Relaxed structures from a DFT study of Pt at the coincidence interface of Ru(0001) with O-terminated α-quartz SiO2(0001)

They can include metastable forms and reference structures, such as a clean host or a free molecule. Learned potentials proposed many of the starting structures, and made any amorphous part.

A periodic cell (O48PtRu90Si20), relaxed in r2SCAN with the first 25 atoms held:
159
Lattice="9.4652 2.342 0 -6.7608 7.0261 0 0.3336 -0.0335 25.4261" pbc="T T T"
Si 2.09 1.326 21.896
Si 6.592 3.058 21.914
Si 3.557 6.033 21.892
Si -1.089 5.077 21.99
O 6.552 4.449 22.728
O 3.452 4.636 22.679
O 1.813 2.608 22.83
O -4.709 7.048 22.891
O 6.249 1.89 23.028
O -1.665 6.231 23.013
O 3.222 7.204 22.991
O -0.812 3.856 23.058
Ru -3.401 7.061 24.588
Ru -0.599 7.055 24.646
Ru 7.449 2.318 24.739
Ru -0.624 2.4 24.715
Ru 2.076 2.408 24.726
Ru 4.856 2.367 24.683
Ru -1.95 4.682 24.677
Ru 0.694 4.678 24.705
Ru 3.458 4.68 24.659
Ru 6.185 4.686 24.655
Ru 2.101 7.044 24.679
Ru -5.979 7.071 24.673
Ru 4.692 7.06 24.674
Ru 1.761 0.833 1.287
Ru -2.32 3.178 1.303
Ru 0.4 3.174 1.326
Ru 3.114 3.179 1.303
Ru 5.805 3.2 1.315
Ru 8.52 3.175 1.298
Ru -3.664 5.538 1.262
Ru -0.963 5.54 1.284
Ru 1.751 5.518 1.279
Ru 4.46 5.524 1.279
Ru -2.303 7.857 1.279
Ru 0.397 7.861 1.326
Ru 3.085 7.87 1.309
Ru -0.959 2.401 3.448
Ru 1.76 2.4 3.436
Ru 4.449 2.401 3.43
Ru 7.162 2.41 3.448
Ru -2.32 4.749 3.422
Ru 0.402 4.75 3.426
Ru 3.102 4.745 3.438
Ru 5.795 4.754 3.432
Ru -6.363 7.094 3.436
Ru -3.655 7.086 3.429
Ru -0.958 7.089 3.431
Ru 1.748 7.079 3.434
Ru 4.457 7.083 3.426
Ru 1.752 0.837 5.577
Ru -2.312 3.186 5.57
Ru 0.4 3.184 5.575
Ru 3.104 3.186 5.575
Ru 5.801 3.185 5.583
Ru 8.511 3.177 5.571
Ru -3.665 5.526 5.57
Ru -0.954 5.523 5.571
Ru 1.75 5.521 5.575
Ru 4.454 5.528 5.574
Ru -2.309 7.866 5.572
Ru 0.397 7.863 5.569
Ru 3.102 7.865 5.584
Ru 0.406 0.064 7.704
Ru -0.96 2.401 7.699
Ru 1.746 2.395 7.711
Ru 4.454 2.399 7.697
Ru 7.155 2.406 7.715
Ru -2.3 4.739 7.71
Ru 0.389 4.744 7.701
Ru 3.112 4.746 7.719
Ru 5.8 4.736 7.709
Ru -3.656 7.085 7.694
Ru -0.961 7.09 7.684
Ru 1.744 7.087 7.707
Ru 4.454 7.076 7.715
Ru -2.319 3.154 9.827
Ru 0.372 3.175 9.819
Ru 8.521 3.189 9.825
Ru 1.767 5.515 9.83
Ru 0.386 7.856 9.848
Ru 3.096 7.852 9.817
Ru 1.774 0.818 9.871
Ru 3.113 3.207 9.857
Ru 5.797 3.177 9.897
Ru -3.664 5.527 9.854
Ru -0.952 5.543 9.863
Ru 4.445 5.513 9.87
Pt -2.316 7.855 9.934
Ru 0.427 4.705 11.812
Ru -6.406 7.048 11.827
Ru 1.704 7.087 11.846
Ru -0.938 2.401 11.881
Ru 1.714 2.417 11.852
Ru 7.259 2.425 11.894
Ru -2.31 4.643 11.861
Ru 3.019 4.726 11.94
Ru 5.823 4.796 11.911
Ru 4.442 7.134 11.859
Ru 4.422 2.522 11.988
Ru -3.722 6.959 12.113
Ru -0.846 7.05 12.059
O -2.238 7.989 13.414
O 8.887 2.158 13.606
O -3.043 3.653 13.571
O 1.531 4.505 13.581
O -4.545 5.776 13.714
O 0.467 6.898 13.655
O -0.796 2.393 13.846
O 3.968 3.364 13.806
Si -0.314 1.067 14.623
Si -3.712 4.692 14.625
Si 1.06 5.701 14.6
Si 4.508 2.114 14.669
O 1.236 1.296 15.057
O 5.99 2.475 15.163
O 2.285 6.358 15.407
O -2.554 5.437 15.469
O 0.025 5.088 15.661
O 4.854 6.185 15.656
O 3.646 1.579 15.912
O 8.403 3.01 16.005
Si 2.112 1.358 16.409
Si 6.929 2.578 16.475
Si -1.357 5.011 16.477
Si 3.466 6.062 16.459
O -1.564 3.52 17.05
O 3.287 4.586 17.079
O -4.783 7.015 17.236
O 0.123 8.156 17.166
O 1.678 2.573 17.385
O 6.456 3.704 17.537
O -1.344 6.039 17.717
O 3.431 7.105 17.678
Si -2.244 2.622 18.212
Si 2.383 3.799 18.169
Si -0.71 7.391 18.317
Si -5.491 6.108 18.372
O 1.251 4.748 18.835
O 4.839 1.252 18.882
O 6.097 5.82 18.981
O 2.665 9.136 19.02
O -1.116 2.14 19.267
O 3.306 3.291 19.378
O -4.364 5.816 19.502
O 0.331 7.092 19.51
Si 4.304 2.229 20.047
Si -0.423 0.924 20.08
Si 1.154 5.822 20.05
Si -3.572 4.564 20.155
O 2.623 6.204 20.575
O 0.963 1.38 20.744
O 5.526 3.035 20.708
O -2.121 4.943 20.763
O 3.538 1.366 21.173
O 8.044 2.755 21.246
O 0.366 5.298 21.354
O 5.052 6.311 21.373

A periodic cell (O48PtRu90Si20), relaxed in r2SCAN with the first 25 atoms held:
159
Lattice="9.4652 2.342 0 -6.7608 7.0261 0 0.3336 -0.0335 25.4261" pbc="T T T"
Si 2.09 1.326 21.896
Si 6.592 3.058 21.914
Si 3.557 6.033 21.892
Si -1.089 5.077 21.99
O 6.552 4.449 22.728
O 3.452 4.636 22.679
O 1.813 2.608 22.83
O -4.709 7.048 22.891
O 6.249 1.89 23.028
O -1.665 6.231 23.013
O 3.222 7.204 22.991
O -0.812 3.856 23.058
Ru -3.401 7.061 24.588
Ru -0.599 7.055 24.646
Ru 7.449 2.318 24.739
Ru -0.624 2.4 24.715
Ru 2.076 2.408 24.726
Ru 4.856 2.367 24.683
Ru -1.95 4.682 24.677
Ru 0.694 4.678 24.705
Ru 3.458 4.68 24.659
Ru 6.185 4.686 24.655
Ru 2.101 7.044 24.679
Ru -5.979 7.071 24.673
Ru 4.692 7.06 24.674
Ru 1.76 0.835 1.289
Ru -2.32 3.18 1.299
Ru 0.4 3.176 1.322
Ru 3.115 3.181 1.305
Ru 5.805 3.204 1.317
Ru 8.521 3.177 1.295
Ru -3.663 5.54 1.264
Ru -0.963 5.541 1.287
Ru 1.751 5.52 1.28
Ru 4.46 5.526 1.281
Ru -2.302 7.859 1.278
Ru 0.397 7.864 1.328
Ru 3.085 7.872 1.31
Ru 1.758 2.404 3.43
Ru 4.45 2.406 3.434
Ru 7.164 2.417 3.443
Ru 3.103 4.749 3.438
Ru -2.318 4.752 3.417
Ru 0.402 4.754 3.424
Ru 5.796 4.758 3.431
Ru -6.362 7.1 3.434
Ru -3.655 7.093 3.432
Ru -0.958 7.092 3.435
Ru 1.747 7.084 3.434
Ru 4.458 7.09 3.427
Ru -0.959 2.406 3.456
Ru 1.754 0.846 5.588
Ru -2.311 3.192 5.57
Ru 0.398 3.192 5.577
Ru 3.106 3.192 5.571
Ru 5.801 3.191 5.594
Ru 8.512 3.188 5.571
Ru -3.663 5.537 5.569
Ru -0.956 5.533 5.58
Ru 1.75 5.53 5.573
Ru 4.452 5.537 5.573
Ru -2.308 7.874 5.569
Ru 0.393 7.872 5.568
Ru 3.102 7.873 5.582
Ru 0.407 0.075 7.702
Ru -0.958 2.412 7.712
Ru 1.752 2.408 7.701
Ru 4.46 2.404 7.732
Ru 7.154 2.411 7.701
Ru 5.797 4.747 7.703
Ru -2.306 4.754 7.698
Ru 0.39 4.756 7.698
Ru 3.111 4.754 7.72
Ru -3.654 7.102 7.725
Ru -0.969 7.101 7.718
Ru 1.743 7.1 7.708
Ru 4.456 7.091 7.716
Ru -2.325 3.185 9.814
Ru 0.396 3.184 9.809
Ru 8.509 3.184 9.809
Ru 1.766 5.532 9.821
Ru 0.369 7.869 9.845
Ru 3.1 7.869 9.813
Ru 1.784 0.844 9.875
Ru 3.122 3.203 9.852
Ru 5.807 3.175 9.891
Ru 4.444 5.522 9.861
Ru -3.655 5.556 9.852
Ru -0.967 5.557 9.857
Ru -2.316 7.867 9.897
Ru 0.443 4.741 11.806
Ru -6.4 7.051 11.83
Ru 1.693 7.09 11.839
Ru 1.751 2.444 11.863
Ru 7.249 2.403 11.899
Ru 4.435 2.526 11.947
Ru -2.339 4.68 11.862
Ru 3.036 4.737 11.935
Ru 5.786 4.812 11.908
Ru 4.438 7.158 11.854
Pt -0.936 2.418 11.97
Ru -3.721 6.988 12.047
Ru -0.855 7.062 11.999
O -2.23 7.968 13.384
O -3.083 3.661 13.546
O 8.87 2.19 13.597
O 1.542 4.524 13.574
O 0.478 6.91 13.644
O -4.563 5.776 13.714
O 3.916 3.315 13.791
O -0.848 2.435 13.999
Si 4.501 2.083 14.648
Si -3.733 4.694 14.623
Si 1.062 5.716 14.598
Si -0.331 1.068 14.659
O 1.232 1.264 15.066
O 5.977 2.479 15.145
O 2.287 6.365 15.412
O -2.553 5.419 15.454
O 0.026 5.102 15.658
O 4.853 6.177 15.662
O 3.653 1.535 15.897
O 8.406 2.941 16.03
Si 2.121 1.328 16.407
Si 6.909 2.555 16.467
Si -1.36 4.991 16.464
Si 3.464 6.053 16.463
O -1.561 3.497 17.034
O 3.279 4.572 17.07
O 0.073 8.128 17.145
O -4.777 6.989 17.24
O 1.695 2.547 17.385
O 6.449 3.687 17.53
O -1.363 6.004 17.72
O 3.431 7.084 17.693
Si -2.243 2.605 18.2
Si 2.388 3.781 18.166
Si -0.73 7.361 18.311
Si -5.489 6.091 18.378
O 1.254 4.723 18.841
O 4.827 1.222 18.895
O 6.105 5.809 18.976
O 2.669 9.12 19.029
O -1.114 2.124 19.256
O 3.319 3.285 19.373
O -4.361 5.804 19.507
O 0.332 7.073 19.488
Si 4.308 2.218 20.048
Si 1.155 5.81 20.045
Si -0.421 0.916 20.079
Si -3.568 4.55 20.152
O 2.621 6.201 20.576
O 0.965 1.379 20.742
O 5.533 3.025 20.703
O -2.12 4.934 20.765
O 3.541 1.368 21.183
O 8.047 2.757 21.252
O 0.365 5.301 21.354
O 5.053 6.3 21.37
